1. orthorhombic IrIn3 (space group Pnma, No. 62), r2SCAN cell and atomic positions, with b > a > c: PBEsol + Boltzmann transport with a constant mean free path (remark: not checked against measurements) orbital magnetoresistance with the field perpendicular to the current (three-axis average, field × mean free path = 100 T nm) 3.5 %, orbital magnetoresistance with the field perpendicular to the current (three-axis average, field × mean free path = 1000 T nm) 78 %, longitudinal orbital magnetoresistance Δρ/ρ at Bℓ = 100 T nm, averaged over three axes 2.4 %, longitudinal orbital magnetoresistance Δρ/ρ at Bℓ = 1000 T nm, averaged over three axes 38 %
2. orthorhombic Sr3Rh8B6 (space group Fmmm, No. 69), r2SCAN-optimized geometry with lattice parameters a < b < c: r²SCAN with spin–orbit coupling + Boltzmann transport with a constant mean free path (remark: not checked against measurements) orbital magnetoresistance with the field perpendicular to the current (three-axis average, field × mean free path = 100 T nm) 1.9 %, orbital magnetoresistance with the field perpendicular to the current (three-axis average, field × mean free path = 1000 T nm) 60 %, longitudinal orbital magnetoresistance Δρ/ρ at Bℓ = 100 T nm, averaged over three axes 0.53 %, longitudinal orbital magnetoresistance Δρ/ρ at Bℓ = 1000 T nm, averaged over three axes 10 %
3. monoclinic TaNi3 (space group P21/m, No. 11), r2SCAN-optimized geometry with lattice parameters a < b < c: HSE06 + Boltzmann transport with a constant mean free path (remark: not checked against measurements) orbital magnetoresistance with the field perpendicular to the current (three-axis average, field × mean free path = 100 T nm) 1.2 %, orbital magnetoresistance with the field perpendicular to the current (three-axis average, field × mean free path = 1000 T nm) 42 %, longitudinal orbital magnetoresistance Δρ/ρ at Bℓ = 100 T nm, averaged over three axes 0.56 %, longitudinal orbital magnetoresistance Δρ/ρ at Bℓ = 1000 T nm, averaged over three axes 15 %
4. tetragonal SrAu2Al2 (space group P4/nmm, No. 129), DFT-r2SCAN optimised crystal structure: r²SCAN with spin–orbit coupling + Boltzmann transport with a constant mean free path (remark: not checked against measurements) orbital magnetoresistance with the field perpendicular to the current (three-axis average, field × mean free path = 100 T nm) 2.3 %, orbital magnetoresistance with the field perpendicular to the current (three-axis average, field × mean free path = 1000 T nm) 82 %, longitudinal orbital magnetoresistance Δρ/ρ at Bℓ = 100 T nm, averaged over three axes 1.0 %, longitudinal orbital magnetoresistance Δρ/ρ at Bℓ = 1000 T nm, averaged over three axes 17 %
5. orthorhombic ZrNbP (space group Pnma, No. 62), geometry optimized at the r²SCAN level, axis convention b < a < c: r²SCAN + Boltzmann transport with a constant mean free path (remark: not checked against measurements) orbital magnetoresistance with the field perpendicular to the current (three-axis average, field × mean free path = 100 T nm) 3.5 %, orbital magnetoresistance with the field perpendicular to the current (three-axis average, field × mean free path = 1000 T nm) 91 %, longitudinal orbital magnetoresistance Δρ/ρ at Bℓ = 100 T nm, averaged over three axes 1.4 %, longitudinal orbital magnetoresistance Δρ/ρ at Bℓ = 1000 T nm, averaged over three axes 24 %
6. cubic Tl (space group Im-3m, No. 229), DFT-r2SCAN optimised crystal structure: HSE06 + Boltzmann transport with a constant mean free path (remark: not checked against measurements; the lattice has imaginary phonons at 295 K in one or more functionals) orbital magnetoresistance with the field perpendicular to the current (three-axis average, field × mean free path = 100 T nm) 0.79 %, orbital magnetoresistance with the field perpendicular to the current (three-axis average, field × mean free path = 1000 T nm) 21 %, longitudinal orbital magnetoresistance Δρ/ρ at Bℓ = 100 T nm, averaged over three axes 0.62 %, longitudinal orbital magnetoresistance Δρ/ρ at Bℓ = 1000 T nm, averaged over three axes 11 %
7. hcp Ru (space group P63/mmc, No. 194), DFT-r2SCAN optimised crystal structure: PBEsol + Boltzmann transport with a constant mean free path (remark: not checked against measurements) orbital magnetoresistance with the field perpendicular to the current (three-axis average, field × mean free path = 100 T nm) 0.42 %, orbital magnetoresistance with the field perpendicular to the current (three-axis average, field × mean free path = 1000 T nm) 15 %, longitudinal orbital magnetoresistance Δρ/ρ at Bℓ = 100 T nm, averaged over three axes 0.092 %, longitudinal orbital magnetoresistance Δρ/ρ at Bℓ = 1000 T nm, averaged over three axes 2.8 %
8. tetragonal TaMoN (space group P4/nmm, No. 129), DFT-r2SCAN optimised crystal structure: r²SCAN with spin–orbit coupling + Boltzmann transport with a constant mean free path (remark: not checked against measurements; the lattice has imaginary phonons at 295 K in one or more functionals) orbital magnetoresistance with the field perpendicular to the current (three-axis average, field × mean free path = 100 T nm) 0.75 %, orbital magnetoresistance with the field perpendicular to the current (three-axis average, field × mean free path = 1000 T nm) 30 %, longitudinal orbital magnetoresistance Δρ/ρ at Bℓ = 100 T nm, averaged over three axes 0.18 %, longitudinal orbital magnetoresistance Δρ/ρ at Bℓ = 1000 T nm, averaged over three axes 4.1 %
9. Fe2P-type Pt2Ge, DFT-r2SCAN optimised crystal structure: PBEsol + Boltzmann transport with a constant mean free path (remark: not checked against measurements) orbital magnetoresistance with the field perpendicular to the current (three-axis average, field × mean free path = 100 T nm) 1.6 %, orbital magnetoresistance with the field perpendicular to the current (three-axis average, field × mean free path = 1000 T nm) 52 %, longitudinal orbital magnetoresistance Δρ/ρ at Bℓ = 100 T nm, averaged over three axes 0.46 %, longitudinal orbital magnetoresistance Δρ/ρ at Bℓ = 1000 T nm, averaged over three axes 11 %
10. SrPd2P2 (space group I4/mmm), r2SCAN structure: HSE06 + Boltzmann transport with a constant mean free path (remark: not checked against measurements) orbital magnetoresistance with the field perpendicular to the current (three-axis average, field × mean free path = 100 T nm) 0.26 %, orbital magnetoresistance with the field perpendicular to the current (three-axis average, field × mean free path = 1000 T nm) 13 %, longitudinal orbital magnetoresistance Δρ/ρ at Bℓ = 100 T nm, averaged over three axes 0.19 %, longitudinal orbital magnetoresistance Δρ/ρ at Bℓ = 1000 T nm, averaged over three axes 11 %
11. L12 Al3Zr (space group Pm-3m), r2SCAN structure: r²SCAN + Boltzmann transport with a constant mean free path (remark: not checked against measurements) orbital magnetoresistance with the field perpendicular to the current (three-axis average, field × mean free path = 100 T nm) 1.0 %, orbital magnetoresistance with the field perpendicular to the current (three-axis average, field × mean free path = 1000 T nm) 32 %, longitudinal orbital magnetoresistance Δρ/ρ at Bℓ = 100 T nm, averaged over three axes 0.59 %, longitudinal orbital magnetoresistance Δρ/ρ at Bℓ = 1000 T nm, averaged over three axes 12 %
12. half-Heusler MgPtSb (space group F-43m, No. 216), DFT-r2SCAN optimised crystal structure: LAK + Boltzmann transport with a constant mean free path (remark: not checked against measurements) orbital magnetoresistance with the field perpendicular to the current (three-axis average, field × mean free path = 100 T nm) 0.79 %, orbital magnetoresistance with the field perpendicular to the current (three-axis average, field × mean free path = 1000 T nm) 20 %, longitudinal orbital magnetoresistance Δρ/ρ at Bℓ = 100 T nm, averaged over three axes 1.0 %, longitudinal orbital magnetoresistance Δρ/ρ at Bℓ = 1000 T nm, averaged over three axes 19 %
13. hexagonal SrPtAs (space group P63/mmc, No. 194), DFT-r2SCAN optimised crystal structure: r²SCAN + Boltzmann transport with a constant mean free path (remark: not checked against measurements) orbital magnetoresistance with the field perpendicular to the current (three-axis average, field × mean free path = 100 T nm) 0.33 %, orbital magnetoresistance with the field perpendicular to the current (three-axis average, field × mean free path = 1000 T nm) 13 %, longitudinal orbital magnetoresistance Δρ/ρ at Bℓ = 100 T nm, averaged over three axes 0.11 %, longitudinal orbital magnetoresistance Δρ/ρ at Bℓ = 1000 T nm, averaged over three axes 2.4 %
14. trigonal PtBi2 (space group P31m, No. 157), DFT-r2SCAN optimised crystal structure: HSE06 + Boltzmann transport with a constant mean free path (remark: not checked against measurements; without dispersion, so weakly bound layers or chains may lie too far apart) orbital magnetoresistance with the field perpendicular to the current (three-axis average, field × mean free path = 100 T nm) 4.2 %, orbital magnetoresistance with the field perpendicular to the current (three-axis average, field × mean free path = 1000 T nm) 82 %, longitudinal orbital magnetoresistance Δρ/ρ at Bℓ = 100 T nm, averaged over three axes 1.7 %, longitudinal orbital magnetoresistance Δρ/ρ at Bℓ = 1000 T nm, averaged over three axes 33 %
15. rhombohedral InP3 (space group R-3m, No. 166), DFT-r2SCAN optimised crystal structure: PBEsol + Boltzmann transport with a constant mean free path (remark: not checked against measurements) orbital magnetoresistance with the field perpendicular to the current (three-axis average, field × mean free path = 100 T nm) 2.5 %, orbital magnetoresistance with the field perpendicular to the current (three-axis average, field × mean free path = 1000 T nm) 78 %, longitudinal orbital magnetoresistance Δρ/ρ at Bℓ = 100 T nm, averaged over three axes 1.1 %, longitudinal orbital magnetoresistance Δρ/ρ at Bℓ = 1000 T nm, averaged over three axes 23 %
16. CsCl-type IrGa (space group Pm-3m, No. 221), DFT-r2SCAN optimised crystal structure: r²SCAN + Boltzmann transport with a constant mean free path (remark: not checked against measurements) orbital magnetoresistance with the field perpendicular to the current (three-axis average, field × mean free path = 100 T nm) 1.7 %, orbital magnetoresistance with the field perpendicular to the current (three-axis average, field × mean free path = 1000 T nm) 47 %, longitudinal orbital magnetoresistance Δρ/ρ at Bℓ = 100 T nm, averaged over three axes 0.87 %, longitudinal orbital magnetoresistance Δρ/ρ at Bℓ = 1000 T nm, averaged over three axes 9.6 %
17. WP2 (space group Cmc21), r2SCAN structure, axes a < c < b: PBEsol + Boltzmann transport with a constant mean free path (remark: not checked against measurements) orbital magnetoresistance with the field perpendicular to the current (three-axis average, field × mean free path = 100 T nm) 0.56 %, orbital magnetoresistance with the field perpendicular to the current (three-axis average, field × mean free path = 1000 T nm) 28 %, longitudinal orbital magnetoresistance Δρ/ρ at Bℓ = 100 T nm, averaged over three axes 0.086 %, longitudinal orbital magnetoresistance Δρ/ρ at Bℓ = 1000 T nm, averaged over three axes 4.8 %
18. LaPdGa6 (space group P4/mmm), r2SCAN structure: r²SCAN with spin–orbit coupling + Boltzmann transport with a constant mean free path (remark: not checked against measurements) orbital magnetoresistance with the field perpendicular to the current (three-axis average, field × mean free path = 100 T nm) 4.0 %, orbital magnetoresistance with the field perpendicular to the current (three-axis average, field × mean free path = 1000 T nm) 87 %, longitudinal orbital magnetoresistance Δρ/ρ at Bℓ = 100 T nm, averaged over three axes 1.9 %, longitudinal orbital magnetoresistance Δρ/ρ at Bℓ = 1000 T nm, averaged over three axes 26 %
19. D024 TiPd3, DFT-r2SCAN optimised crystal structure: r²SCAN + Boltzmann transport with a constant mean free path (remark: not checked against measurements) orbital magnetoresistance with the field perpendicular to the current (three-axis average, field × mean free path = 100 T nm) 0.72 %, orbital magnetoresistance with the field perpendicular to the current (three-axis average, field × mean free path = 1000 T nm) 37 %, longitudinal orbital magnetoresistance Δρ/ρ at Bℓ = 100 T nm, averaged over three axes 0.16 %, longitudinal orbital magnetoresistance Δρ/ρ at Bℓ = 1000 T nm, averaged over three axes 5.9 %
20. tetragonal Mo5Ge3 (space group I4/mcm, No. 140), DFT-r2SCAN optimised crystal structure: HSE06 + Boltzmann transport with a constant mean free path (remark: not checked against measurements) orbital magnetoresistance with the field perpendicular to the current (three-axis average, field × mean free path = 100 T nm) 2.4 %, orbital magnetoresistance with the field perpendicular to the current (three-axis average, field × mean free path = 1000 T nm) 58 %, longitudinal orbital magnetoresistance Δρ/ρ at Bℓ = 100 T nm, averaged over three axes 1.1 %, longitudinal orbital magnetoresistance Δρ/ρ at Bℓ = 1000 T nm, averaged over three axes 17 %
21. orthorhombic BaAl2Si2 (space group Pnma, No. 62), geometry optimized at the r²SCAN level, axis convention b < a < c: r²SCAN with spin–orbit coupling + Boltzmann transport with a constant mean free path (remark: not checked against measurements; its Fermi surface is small, so slight doping could change this greatly) orbital magnetoresistance with the field perpendicular to the current (three-axis average, field × mean free path = 100 T nm) 3.8 %, orbital magnetoresistance with the field perpendicular to the current (three-axis average, field × mean free path = 1000 T nm) 200 %, longitudinal orbital magnetoresistance Δρ/ρ at Bℓ = 100 T nm, averaged over three axes 0.70 %, longitudinal orbital magnetoresistance Δρ/ρ at Bℓ = 1000 T nm, averaged over three axes 9.6 %
22. BaNiSn3 (space group I4mm), r2SCAN structure: PBEsol + Boltzmann transport with a constant mean free path (remark: not checked against measurements) orbital magnetoresistance with the field perpendicular to the current (three-axis average, field × mean free path = 100 T nm) 2.5 %, orbital magnetoresistance with the field perpendicular to the current (three-axis average, field × mean free path = 1000 T nm) 56 %, longitudinal orbital magnetoresistance Δρ/ρ at Bℓ = 100 T nm, averaged over three axes 1.6 %, longitudinal orbital magnetoresistance Δρ/ρ at Bℓ = 1000 T nm, averaged over three axes 24 %
23. orthorhombic CaCuIn2 (space group Cmcm, No. 63), at the r2SCAN equilibrium geometry, lattice constants ordered a < c < b: LAK + Boltzmann transport with a constant mean free path (remark: not checked against measurements) orbital magnetoresistance with the field perpendicular to the current (three-axis average, field × mean free path = 100 T nm) 1.5 %, orbital magnetoresistance with the field perpendicular to the current (three-axis average, field × mean free path = 1000 T nm) 33 %, longitudinal orbital magnetoresistance Δρ/ρ at Bℓ = 100 T nm, averaged over three axes 0.56 %, longitudinal orbital magnetoresistance Δρ/ρ at Bℓ = 1000 T nm, averaged over three axes 12 %
24. hexagonal BaCuAs (space group P63/mmc, No. 194), DFT-r2SCAN optimised crystal structure: LAK + Boltzmann transport with a constant mean free path (remark: not checked against measurements; without dispersion, so weakly bound layers or chains may lie too far apart; its Fermi surface is small, so slight doping could change this greatly; it has a gap, or nearly one, in some functional, so may be no metal) orbital magnetoresistance with the field perpendicular to the current (three-axis average, field × mean free path = 100 T nm) 4.0 %, orbital magnetoresistance with the field perpendicular to the current (three-axis average, field × mean free path = 1000 T nm) 260 %, longitudinal orbital magnetoresistance Δρ/ρ at Bℓ = 100 T nm, averaged over three axes 0.11 %, longitudinal orbital magnetoresistance Δρ/ρ at Bℓ = 1000 T nm, averaged over three axes 1.5 %
25. Hf3Si2 (space group P4/mbm), r2SCAN structure: PBEsol + Boltzmann transport with a constant mean free path (remark: not checked against measurements) orbital magnetoresistance with the field perpendicular to the current (three-axis average, field × mean free path = 100 T nm) 0.95 %, orbital magnetoresistance with the field perpendicular to the current (three-axis average, field × mean free path = 1000 T nm) 32 %, longitudinal orbital magnetoresistance Δρ/ρ at Bℓ = 100 T nm, averaged over three axes 0.40 %, longitudinal orbital magnetoresistance Δρ/ρ at Bℓ = 1000 T nm, averaged over three axes 8.8 %
26. cubic CsTe2O6 (space group Fd-3m, No. 227), DFT-r2SCAN optimised crystal structure: r²SCAN with spin–orbit coupling + Boltzmann transport with a constant mean free path (remark: not checked against measurements; its Fermi surface is small, so slight doping could change this greatly) orbital magnetoresistance with the field perpendicular to the current (three-axis average, field × mean free path = 100 T nm) 8.4 %, orbital magnetoresistance with the field perpendicular to the current (three-axis average, field × mean free path = 1000 T nm) 300 %, longitudinal orbital magnetoresistance Δρ/ρ at Bℓ = 100 T nm, averaged over three axes 1.0 %, longitudinal orbital magnetoresistance Δρ/ρ at Bℓ = 1000 T nm, averaged over three axes 11 %
27. V3PN (space group Cmcm), r2SCAN structure, axes a < c < b: HSE06 + Boltzmann transport with a constant mean free path (remark: not checked against measurements) orbital magnetoresistance with the field perpendicular to the current (three-axis average, field × mean free path = 100 T nm) 0.98 %, orbital magnetoresistance with the field perpendicular to the current (three-axis average, field × mean free path = 1000 T nm) 32 %, longitudinal orbital magnetoresistance Δρ/ρ at Bℓ = 100 T nm, averaged over three axes 0.31 %, longitudinal orbital magnetoresistance Δρ/ρ at Bℓ = 1000 T nm, averaged over three axes 8.0 %
28. hexagonal MgNi3B2 (space group P6422, No. 181), DFT-r2SCAN optimised crystal structure: r²SCAN + Boltzmann transport with a constant mean free path (remark: not checked against measurements) orbital magnetoresistance with the field perpendicular to the current (three-axis average, field × mean free path = 100 T nm) 2.4 %, orbital magnetoresistance with the field perpendicular to the current (three-axis average, field × mean free path = 1000 T nm) 71 %, longitudinal orbital magnetoresistance Δρ/ρ at Bℓ = 100 T nm, averaged over three axes 0.95 %, longitudinal orbital magnetoresistance Δρ/ρ at Bℓ = 1000 T nm, averaged over three axes 21 %
29. hexagonal Nb5Ga4 (space group P63/mcm, No. 193), DFT-r2SCAN optimised crystal structure: HSE06 + Boltzmann transport with a constant mean free path (remark: not checked against measurements) orbital magnetoresistance with the field perpendicular to the current (three-axis average, field × mean free path = 100 T nm) 4.4 %, orbital magnetoresistance with the field perpendicular to the current (three-axis average, field × mean free path = 1000 T nm) 70 %, longitudinal orbital magnetoresistance Δρ/ρ at Bℓ = 100 T nm, averaged over three axes 2.1 %, longitudinal orbital magnetoresistance Δρ/ρ at Bℓ = 1000 T nm, averaged over three axes 26 %
30. tetragonal AuTl2 (space group I4/mcm, No. 140), DFT-r2SCAN optimised crystal structure: PBEsol + Boltzmann transport with a constant mean free path (remark: not checked against measurements) orbital magnetoresistance with the field perpendicular to the current (three-axis average, field × mean free path = 100 T nm) 3.2 %, orbital magnetoresistance with the field perpendicular to the current (three-axis average, field × mean free path = 1000 T nm) 78 %, longitudinal orbital magnetoresistance Δρ/ρ at Bℓ = 100 T nm, averaged over three axes 1.4 %, longitudinal orbital magnetoresistance Δρ/ρ at Bℓ = 1000 T nm, averaged over three axes 22 %
31. monoclinic Pb2P3O10 (space group Cm, No. 8), r2SCAN cell and atomic positions, with b > a > c: HSE06 + Boltzmann transport with a constant mean free path (remark: not checked against measurements) orbital magnetoresistance with the field perpendicular to the current (three-axis average, field × mean free path = 100 T nm) 1.1 %, orbital magnetoresistance with the field perpendicular to the current (three-axis average, field × mean free path = 1000 T nm) 28 %, longitudinal orbital magnetoresistance Δρ/ρ at Bℓ = 100 T nm, averaged over three axes 0.64 %, longitudinal orbital magnetoresistance Δρ/ρ at Bℓ = 1000 T nm, averaged over three axes 17 %
32. monoclinic Re3P4 (space group C2/m, No. 12), r2SCAN-relaxed structure, b < c < a: PBEsol + Boltzmann transport with a constant mean free path (remark: not checked against measurements) orbital magnetoresistance with the field perpendicular to the current (three-axis average, field × mean free path = 100 T nm) 1.4 %, orbital magnetoresistance with the field perpendicular to the current (three-axis average, field × mean free path = 1000 T nm) 34 %, longitudinal orbital magnetoresistance Δρ/ρ at Bℓ = 100 T nm, averaged over three axes 0.96 %, longitudinal orbital magnetoresistance Δρ/ρ at Bℓ = 1000 T nm, averaged over three axes 24 %